Computed values

compound  space group  case  method  result
SrIr4Ge6  I-42m  -  DFT-r2SCAN  average interband contribution to Im(ε) in the 800–2500 nm range 9.4
TaFeOsAl  F-43m  -  DFT-r2SCAN  electron DOS mass mde 0.60 m_0; effective conduction band density of states (300 K) 1.2e+19 cm⁻³; E_CB2 − E_CB1 0.26 eV; mh 0.55 m_0; hole density-of-states effective mass 1.1 m_0; VB effective density of states at room temperature 2.8e+19 cm⁻³
HfSi  Cmcm  -  DFT-r2SCAN  density of states at the Fermi level 0.22 per eV per atom
Pd2AuGa4  C2/m  -  DFT-r2SCAN  average Bader charge of Pd -0.70 e; average Bader charge of Au -0.70 e; average Bader charge of Ga 0.53 e
Y2Pt12Si7  P-3  -  DFT-r2SCAN  Bader volume averaged over Y sites 14.1 Å^3; Bader volume averaged over Pt sites 19.9 Å^3; Bader volume averaged over Si sites 9.4 Å^3
TlCu2O4  C2/c  -  r²SCAN shifted to the HSE06 gap  refractive index n at 589 nm for polarisation normal to (100) 2.47; n (E ∥ b, λ = 589 nm) 3.39; refractive index for 589 nm light polarised parallel to the c-axis 3.15
Tl2RhF5  C2/c  -  DFT-r2SCAN  fluorine 2p occupation number per atom 5.6; band center ε_2p − E_VBM of occupied F states -4.48 eV
TmRu3B2  P6/mmm  -  DFT-r2SCAN  maximum ρλ over the transport axes 13.3 ×10⁻¹⁶ Ω m²
KLi2Au2As2  R-3m  -  DFT-r2SCAN  E_form -0.6 eV per atom
Mg4IrIn  C2/c  -  DFT-r2SCAN  net magnetization 0.0 μ_B/atom
Y2RhSi3  P63/mmc  -  DFT-r2SCAN  Bader volume averaged over Y sites 15.1 Å^3; Bader volume averaged over Rh sites 23.6 Å^3; Bader volume averaged over Si sites 20.1 Å^3
BaZn2In2  I4/mmm  -  DFT-r2SCAN  ε2^inter(3 eV) 13; ε2^inter(5 eV) 4.6
Zr4SbN2S  P-6m2  -  DFT-r2SCAN  real part of the relative permittivity at 633 nm -6.3; imaginary part of the relative permittivity at 633 nm 22
Ta7Fe3B8  P6/mmm  -  DFT-r2SCAN  orbital-resolved DOS at EF for Ta 5d (eV⁻¹ per Ta atom) 0.29; orbital-resolved DOS at EF for Fe 3d (eV⁻¹ per Fe atom) 0.46; orbital-resolved DOS at EF for B 2p (eV⁻¹ per B atom) 0.073
Ca3Th2HfP6  C2/m  -  DFT-r2SCAN  E_form -1.5 eV per atom
Zn4Ga4Al3  P-1  -  DFT-r2SCAN  400–700 nm absorption cross section per volume of a sphere in water in the small-particle limit 4.2 μm²/μm³; 700–1350 nm absorption cross section per volume of a sphere in water in the small-particle limit 1.4 μm²/μm³
Sr2AgAu3Ge4  P-4m2  -  DFT-r2SCAN  average Bader charge of Sr 1.44 e; average Bader charge of Ag -0.23 e; average Bader charge of Au -0.91 e; average Bader charge of Ge 0.02 e
Ca3BiRu4O14  R-3m  -  DFT-r2SCAN  average Bader charge of Ca 1.61 e; average Bader charge of Bi 2.15 e; average Bader charge of Ru 2.06 e; average Bader charge of O -1.09 e
KFe2(HSeO3)(SeO3)3  P2  -  r²SCAN+U  potassium 3p occupation number per atom 6.0; band center ε_3p − E_VBM of occupied K states -11.08 eV; iron 3d occupation number per atom 5.6; band center ε_3d − E_VBM of occupied Fe states -5.81 eV; hydrogen 1s occupation number per atom 0.4; band center ε_1s − E_VBM of occupied H states -7.50 eV
HoCuPb  P63mc  -  DFT-r2SCAN  bulk modulus 79 GPa
ZrTaSb  I4/mmm  -  DFT-r2SCAN  maximum ρλ over the transport axes 40.3 ×10⁻¹⁶ Ω m²
In3CrO6  R-3  -  r²SCAN+U  average electron effective mass 0.29 m_0
Cs3Bi(AsO4)2  P-3m1  -  DFT-r2SCAN  modulus of the arsenic nuclear quadrupole coupling e²Qq/h 45.9 MHz; position of the highest-frequency peak in the arsenic NQR spectrum 23.0 MHz
Ni6IrZn  P4/mmm  -  DFT-r2SCAN  reflectance (λ = 450 nm) 63 %; reflectance (λ = 550 nm) 68 %; reflectance (λ = 633 nm) 69 %; reflectance (λ = 650 nm) 69 %
Mn3Ru4Al  Pmmm  Mössbauer signal from 99Ru nuclei  DFT-r2SCAN  site-averaged isomer shift δIS (rel. to Ru metal) -0.18 mm/s
Ni2PdNpO8  Cmmm  -  r²SCAN+U  μ_Ni 1.50 μ_B; μ_Pd 0.17 μ_B; μ_Np 1.14 μ_B
Cu3Si  Pmmm  -  DFT-r2SCAN  maximum ρλ over the transport axes 10.0 ×10⁻¹⁶ Ω m²
Rb2TlPbF6  C2  -  DFT-HSE06  computed direct gap Eg^dir 1.17 eV
Li2YNpCl8  P2/m  -  r²SCAN+rVV10  Np spin moment magnitude (with SOC) 3.52 μ_B; total spin mag. moment incl. SO coupling 3.87 μB per formula unit
Ca3Au4Zn2Sn2  P-3m1  119Sn Mössbauer spectrum  DFT-r2SCAN  Sn Mössbauer shift δ (w.r.t. CaSnO3 or SnO2) 2.10 mm/s; electric quadrupole splitting at the tin nucleus -1.06 mm/s; tin electric field gradient (Vzz) 12.7 ×10²¹ V/m²; Sn quadrupolar asymmetry parameter ηQ 0.00
La2NiPt3Sb4  P-4m2  -  DFT-r2SCAN  computed band gap including spin-orbit coupling 0.00 eV
Ba2LaSbO6  C2/m  -  DFT-r2SCAN  modulus of the lanthanum nuclear quadrupole coupling e²Qq/h 13.6 MHz; position of the highest-frequency peak in the lanthanum NQR spectrum 2.73 MHz; antimony electric field gradient (Vzz) -0.28 ×10²¹ V/m²; Sb quadrupolar asymmetry parameter ηQ 0.73; modulus of the antimony nuclear quadrupole coupling e²Qq/h 3.62 MHz; position of the highest-frequency peak in the antimony NQR spectrum 1.00 MHz